Calculated properties

Compound  Symmetry  System  Functional  Remark  Result
α-cristobalite SiO$_2$(101) with a surface OCH$_3$ density of 4.9 nm⁻²  -  N atom (in C2H6N; bonded to 2 C, and to C of the surface) of reacted SiMe3(NMe2) (split into C3H9Si (on O) and C3H9N (with CH3 from the slab, with no bond to the surface)), surface coverage 0.61 nm⁻²  r2SCAN ΔSCF on r2SCAN+rVV10 geometries  its lab check passed, but had no case like this; other products may be lower  N 1s binding energy (referenced to the vacuum level of the adsorbate-free surface, calibrated to one measured line) 403.89 eV
NH$_2$ on the Ru(0001) surface at a hexafluoroacetylacetonate precoverage of 1.3 nm⁻²  -  1.59 nm² cell, hfac: hexafluoroacetylacetonate  rev-vdW-DF2  -  shortest N–Ru bond length between adsorbate and surface 2.11 Å; longest intra-adsorbate N-H bond length 1.03 Å
single Nb atom adsorbed at a close-packed step of Rh(100)  -  -  PBEsol  the same calculation in r2SCAN+rVV10 missed its lab check on metal adatoms  E$_{ad}$ at the lower side of the step edge (isolated-atom reference, negative = stable) -8.908 eV
reaction of Mo(CH$_2$CHCH$_2$)$_4$ with HCl to form Mo(CH$_2$CHCH$_2$)$_3$Cl and CH$_3$CHCH$_2$ in the gas phase  -  -  PBE0-D3(BJ)//ωB97X-D3(BJ)  the same calculation in ωB97M-V missed its lab check on activation energies  singlet TS enthalpy at 298 K with respect to the isolated reactants (step 2 of 2) 57.2 kJ mol⁻¹
GaN  -  (As$_{N}$ + Cd$_{Ga}$) complex, charge 0, spin 1/2, about Cs symmetry, nucleus: Cd with 3 N at 2.12 to 2.13 Å and 1 As at 2.47 Å, part of the defect, 2.47 Å from the atom with the most spin  HSE06  the isotropic part lacks core polarization  isotropic hyperfine parameter a(¹¹¹Cd) 262 MHz; ¹¹¹Cd dipolar hyperfine constant A$_{dip}$ (A∥ = A$_{iso}$ + 2A_dip) -75.8 MHz
α-quartz GeO$_2$  P3$_1$21, #152  (Va$_{Ge}$ + Va$_{O}$) complex, charge +1, spin 1/2, about C1 symmetry, nucleus: O with 2 Ge at 1.74 to 1.75 Å, 2.87 Å from the atom with the most spin  HSE06  -  site-projected net spin of p character (PAW sphere) 0.011 electrons
clean Ta(110)  -  C atom (in CO; bonded to O, and to 3 Ta of the surface) of the adsorbed product of the step W(CO)5* → W(CO)4* + CO* (earlier: W(CO)6 dissociates at its bond to CO), surface coverage 0.81 nm⁻²  PBEsol ΔSCF on r2SCAN+rVV10 geometries  its lab check passed, but had no case like this; the product may have lower forms  E$_B$(C 1s) (E$_F$ = 0, calibrated to one experimental line) 284.10 eV
OsAl  Pm$\bar{3}$m, #221  Zr diffusion via vacancies, from substitutional Zr on the Os sublattice plus an Os vacancy, the most stable pair having Zr on an Al site  PBEsol on r2SCAN geometries  the same calculation in r2SCAN missed its lab check; an upper bound  activation energy of diffusion at a fixed vacancy concentration 2.94 eV
Ta(CO)$_3$(ads) → Ta(CO)$_2$(ads) + CO(ads) on ε-TaN(10$\bar{1}$1) (N termination)  -  -  harmonic transition-state theory on r2SCAN+rVV10//rev-vdW-DF2  the same calculation in rev-vdW-DF2 missed its lab check on barriers  log10(k$_1$/s⁻¹), forward step, T = 200 °C 8.3; log10(k$_1$/s⁻¹), forward step, T = 300 °C 9.0; log10(k$_1$/s⁻¹), forward step, T = 400 °C 9.5; log10 of the reverse rate coefficient in s⁻¹ per surface site at 300 °C, for unit coverages of the reacting species 8.6
perovskite-phase NaTaO$_3$  -  (110) film at +2% biaxial strain, space group Pna21, pseudocubic axes a ≤ b  LDA  not checked against measurements; functionals disagree on how polar it is  polar displacement parallel to a averaged over tantalum sites 0.000 Å; average Ta polar off-centering along b 0.000 Å; mean Ta polar displacement ⟨u$_c$⟩ 0.027 Å
amorphous In-Ga-O with In:Ga = 1:5  -  O atom (bonded to 3 Ga; 2.84 Å from the defect) at an O vacancy holding two H (charge 0; as two H on metals; the missing O was bonded to 1 In and 2 Ga; nearest metals Ga at 1.6 Å, Ga at 2.1 Å, In at 2.4 Å, Ga at 3.2 Å and Ga at 3.6 Å)  r2SCAN  such values missed their lab check; a learned potential made the glass  electric quadrupole coupling constant C_Q of the O-17 nucleus 5.51 MHz; asymmetry parameter η of the electric field gradient tensor 0.13
CF2 adsorbed on GaAs(110), with one OH on each top Ga and one H on each top As  -  coverage 0.74 per nm², intact  rev-vdW-DF2//r2SCAN+rVV10  not checked against measurements; the surface is metastable, as it has a lower form; at best metastable, as a reacted form is lower in r2SCAN+rVV10; a bond of the surface opens  E$_{slab}$+ads − E$_{slab}$ − E$_{ads}$,free -1.01 eV